DFT results

[PBEsol on HSE06 bands+SOC] GaAl3N4 in Cm, No. 8, -1% biaxial strain in the (001) plane: isotropic average of the electron mobility at T = 300 K = 843.8 cm²/(V s), electron mobility at 300 K averaged over directions in the strained plane = 805.2 cm²/(V s), electron mobility perpendicular to the strained plane at 300 K = 920.9 cm²/(V s), directionally averaged hole mobility at 300 K = 55.48 cm²/(V s), mean in-plane hole mobility at 300 K (plane of strain) = 62.78 cm²/(V s), hole mobility perpendicular to the strained plane at 300 K = 40.89 cm²/(V s) [measured: Al0.75Ga0.25N (alloy, P63mc): electron mobility 21.1 cm²/(V s) (film, 9.5e+18 carriers per cm³, n-type, Si-doped)]
[PBEsol on HSE06 bands+SOC] K2Ca2SbAs in P4mm: isotropic average of the electron mobility at T = 300 K = 93.84 cm²/(V s), in-plane (basal) electron mobility at 300 K = 99.36 cm²/(V s), μe,∥c (300 K) = 82.79 cm²/(V s)
[PBEsol on HSE06 bands+SOC] SeS2 in C2, No. 5, +0.5% uniaxial strain along [010]: isotropic average of the electron mobility at T = 300 K = 25.19 cm²/(V s), electron mobility parallel to the applied stress at 300 K = 25.19 cm²/(V s), average electron mobility perpendicular to the stress at 300 K = 25.18 cm²/(V s), directionally averaged hole mobility at 300 K = 47.73 cm²/(V s), 300 K mobility of holes in the loading direction = 35.43 cm²/(V s), 300 K mobility of holes averaged over directions perpendicular to the stress = 53.89 cm²/(V s)
[PBEsol on HSE06 bands+SOC] SnGeSi6 in P-42m, No. 111 (remark: doubtful): isotropic average of the electron mobility at T = 300 K = 3112 cm²/(V s), in-plane (basal) electron mobility at 300 K = 2448 cm²/(V s), μe,∥c (300 K) = 4440 cm²/(V s), electron mobility at 300 K averaged over directions in the strained plane = 2448 cm²/(V s), electron mobility perpendicular to the strained plane at 300 K = 4440 cm²/(V s), directionally averaged hole mobility at 300 K = 2172 cm²/(V s)
[PBEsol on HSE06 bands+SOC] ScAlN2 in P-4m2, +1% biaxial strain in the (110) plane (remark: doubtful): isotropic average of the electron mobility at T = 300 K = 325.7 cm²/(V s), electron mobility at 300 K averaged over directions in the strained plane = 312.8 cm²/(V s), electron mobility perpendicular to the strained plane at 300 K = 351.5 cm²/(V s)
[PBEsol on HSE06 bands+SOC] BSe in R-3m, No. 166, at 1.5 GPa: isotropic average of the electron mobility at T = 300 K = 529.4 cm²/(V s), in-plane (basal) electron mobility at 300 K = 564.5 cm²/(V s), μe,∥c (300 K) = 459.3 cm²/(V s), mobility of holes parallel to the basal plane at T = 300 K = 312.6 cm²/(V s)
[PBEsol on HSE06 bands+SOC] AlGaN2 in Pmn21: isotropic average of the electron mobility at T = 300 K = 915.2 cm²/(V s), directionally averaged hole mobility at 300 K = 61.91 cm²/(V s) [measured: Al0.5Ga0.5N (alloy, P63mc): electron mobility 74 cm²/(V s) (film, 4.4e+18 carriers per cm³, n-type, Si-In co-doped); Al0.5Ga0.5N (alloy, wurtzite, P63mc): hole mobility 2.7 cm²/(V s) (film, 2.2e+17 carriers per cm³, p-type, Mg-doped, on AlN/sapphire template)]
[PBEsol on HSE06 bands+SOC] BeZnS2 in P3m1: isotropic average of the electron mobility at T = 300 K = 73.01 cm²/(V s), in-plane (basal) electron mobility at 300 K = 77.41 cm²/(V s), μe,∥c (300 K) = 64.19 cm²/(V s), electron mobility parallel to the applied stress at 300 K = 77.41 cm²/(V s), average electron mobility perpendicular to the stress at 300 K = 70.80 cm²/(V s), directionally averaged hole mobility at 300 K = 49.09 cm²/(V s)
[PBEsol on HSE06 bands+SOC] AlBN2 in R3m, No. 160, at 3 GPa: isotropic average of the electron mobility at T = 300 K = 284.1 cm²/(V s), in-plane (basal) electron mobility at 300 K = 235.4 cm²/(V s), μe,∥c (300 K) = 381.4 cm²/(V s), directionally averaged hole mobility at 300 K = 42.15 cm²/(V s), mobility of holes parallel to the basal plane at T = 300 K = 57.01 cm²/(V s), c-axis μp at 300 K = 12.44 cm²/(V s)
[PBEsol on HSE06 bands+SOC] Be3ZnSe4 in P-43m, No. 215: isotropic average of the electron mobility at T = 300 K = 191.3 cm²/(V s), electron mobility at 300 K averaged over directions in the strained plane = 191.3 cm²/(V s), electron mobility perpendicular to the strained plane at 300 K = 191.3 cm²/(V s), directionally averaged hole mobility at 300 K = 113.3 cm²/(V s), mean in-plane hole mobility at 300 K (plane of strain) = 113.3 cm²/(V s), hole mobility perpendicular to the strained plane at 300 K = 113.3 cm²/(V s)
[PBEsol on HSE06 bands+SOC] Ga2AlNP2 in I-4m2, No. 119, -3.6% biaxial strain in the (001) plane: isotropic average of the electron mobility at T = 300 K = 1136 cm²/(V s), electron mobility at 300 K averaged over directions in the strained plane = 1077 cm²/(V s), electron mobility perpendicular to the strained plane at 300 K = 1252 cm²/(V s), directionally averaged hole mobility at 300 K = 114.4 cm²/(V s), mean in-plane hole mobility at 300 K (plane of strain) = 139.6 cm²/(V s), hole mobility perpendicular to the strained plane at 300 K = 64.12 cm²/(V s)
[PBEsol on HSE06 bands+SOC] Mg3CdO4 in C2/m: isotropic average of the electron mobility at T = 300 K = 206.3 cm²/(V s)